Computed values

[PET-MAD-S 1.6 (machine-learned potential)] tetragonal BeCd4Te5 in I-4: shear modulus (Hill average) = 16.29 GPa, Young's modulus (Hill average) = 43.19 GPa, elastic constant C11 = 59.06 GPa, elastic constant C12 = 29.65 GPa, elastic constant C13 = 34.86 GPa, elastic constant C33 = 54.57 GPa
[PET-OMAD-S (machine-learned potential)] BaSn6 in Cmcm: shear modulus (Hill average) = 11.24 GPa, Young's modulus (Hill average) = 30.60 GPa, Poisson's ratio (Hill average) = 0.362, longitudinal speed of sound in a polycrystal = 2.918 km/s, transverse speed of sound in a polycrystal = 1.357 km/s, elastic Debye temperature = 141.8 K
[SevenNet-l3i5 (machine-learned potential)] tetragonal MnFeCoNi in I-4m2: shear modulus (Hill average) = 78.24 GPa, Young's modulus (Hill average) = 207.9 GPa, elastic constant C11 = 273.5 GPa, elastic constant C12 = 186.6 GPa, elastic constant C13 = 177.3 GPa, elastic constant C33 = 215.4 GPa [experiment: MnFeCoNi (Fm-3m): shear modulus 77 GPa (polycrystal)]
[SevenNet-0 (machine-learned potential)] tetragonal EuLi4P3 in P4/mmm: shear modulus (Hill average) = 29.78 GPa, Young's modulus (Hill average) = 73.06 GPa, elastic constant C11 = 89.10 GPa, elastic constant C12 = 16.50 GPa, elastic constant C13 = 28.53 GPa, elastic constant C33 = 75.68 GPa